DFT results

We ran r2SCAN on Zr₅Pb₃Si [P6₃/mcm] (at the r2SCAN equilibrium geometry) and found that its ρλ along the a axis at constant λ is 30.7 ×10⁻¹⁶ Ω m², its product of bulk resistivity and electron mean free path for current along c, with constant mean free path is 15.5 ×10⁻¹⁶ Ω m² and its resistivity-mean free path product ρλ in the constant-λ approximation (from the orientationally averaged conductivity) is 23.1 ×10⁻¹⁶ Ω m².

We ran r²SCAN + SOC on Sr2Rh [Fm-3m] (r2SCAN structure) (remark: the lattice has imaginary phonons at 295 K in one or more functionals) and found that its ρλ at constant λ is 16.8 ×10⁻¹⁶ Ω m².

We ran r²SCAN + SOC on LaNiIn₄ [Cmcm] (r2SCAN cell and atomic positions, with b > c > a) and found that its ρλ along the a axis at constant λ is 15.8 ×10⁻¹⁶ Ω m², its resistivity–mean free path product for transport along b, constant-λ approximation is 30.4 ×10⁻¹⁶ Ω m², its product of bulk resistivity and electron mean free path for current along c, with constant mean free path is 18.3 ×10⁻¹⁶ Ω m² and its resistivity-mean free path product ρλ in the constant-λ approximation (from the orientationally averaged conductivity) is 19.9 ×10⁻¹⁶ Ω m².

We ran r2SCAN on CaPtGe [Pnma] (at the r2SCAN equilibrium geometry, lattice constants ordered b < a < c) and found that its ρλ along the a axis at constant λ is 24.4 ×10⁻¹⁶ Ω m², its resistivity–mean free path product for transport along b, constant-λ approximation is 13.8 ×10⁻¹⁶ Ω m², its product of bulk resistivity and electron mean free path for current along c, with constant mean free path is 17.1 ×10⁻¹⁶ Ω m² and its resistivity-mean free path product ρλ in the constant-λ approximation (from the orientationally averaged conductivity) is 17.5 ×10⁻¹⁶ Ω m².

When Ca₅Pt₂ [C2/c] (r²SCAN geometry, b < c < a setting) is calculated with r²SCAN + SOC, the resistivity-mean free path product ρλ in the constant-λ approximation (from the orientationally averaged conductivity) is 29.7 ×10⁻¹⁶ Ω m².

When FeSi-type AuBe (at the r2SCAN equilibrium geometry) is calculated with r2SCAN, the ρλ at constant λ is 13.6 ×10⁻¹⁶ Ω m².

When ScCuGe [P6̄2m] (at the r2SCAN equilibrium geometry) is calculated with LAK, the ρλ along the a axis at constant λ is 78.9 ×10⁻¹⁶ Ω m², the product of bulk resistivity and electron mean free path for current along c, with constant mean free path is 32.4 ×10⁻¹⁶ Ω m² and the resistivity-mean free path product ρλ in the constant-λ approximation (from the orientationally averaged conductivity) is 53.4 ×10⁻¹⁶ Ω m².

When Pt₂B [P6₃/mmc] (at the r2SCAN equilibrium geometry) is calculated with PBEsol (remark: the lattice has imaginary phonons at 295 K in one or more functionals), the ρλ along the a axis at constant λ is 7.91 ×10⁻¹⁶ Ω m², the product of bulk resistivity and electron mean free path for current along c, with constant mean free path is 9.96 ×10⁻¹⁶ Ω m² and the resistivity-mean free path product ρλ in the constant-λ approximation (from the orientationally averaged conductivity) is 8.50 ×10⁻¹⁶ Ω m².

We ran LAK on CdPd₃O₄ [Pm3̄n] (at the r2SCAN equilibrium geometry) (remark: it has a gap, or nearly one, in some functional, so may be no metal) and found that its ρλ at constant λ is 126 ×10⁻¹⁶ Ω m².

When Nb₃Au₂ [I4/mmm] (at the r2SCAN equilibrium geometry) is calculated with r2SCAN, the ρλ along the a axis at constant λ is 10.7 ×10⁻¹⁶ Ω m², the product of bulk resistivity and electron mean free path for current along c, with constant mean free path is 16.9 ×10⁻¹⁶ Ω m² and the resistivity-mean free path product ρλ in the constant-λ approximation (from the orientationally averaged conductivity) is 12.2 ×10⁻¹⁶ Ω m².

When BaZn₅ [Cmcm] (r²SCAN geometry, cell setting with c < b < a) is calculated with r2SCAN, the ρλ along the a axis at constant λ is 25.0 ×10⁻¹⁶ Ω m², the resistivity–mean free path product for transport along b, constant-λ approximation is 20.0 ×10⁻¹⁶ Ω m², the product of bulk resistivity and electron mean free path for current along c, with constant mean free path is 15.3 ×10⁻¹⁶ Ω m² and the resistivity-mean free path product ρλ in the constant-λ approximation (from the orientationally averaged conductivity) is 19.3 ×10⁻¹⁶ Ω m².

When BaNi₂Si₂ [Cmcm] (at the r2SCAN equilibrium geometry, lattice constants ordered b < a < c) is calculated with HSE06, the ρλ along the a axis at constant λ is 29.8 ×10⁻¹⁶ Ω m², the resistivity–mean free path product for transport along b, constant-λ approximation is 24.2 ×10⁻¹⁶ Ω m², the product of bulk resistivity and electron mean free path for current along c, with constant mean free path is 24.9 ×10⁻¹⁶ Ω m² and the resistivity-mean free path product ρλ in the constant-λ approximation (from the orientationally averaged conductivity) is 26.1 ×10⁻¹⁶ Ω m².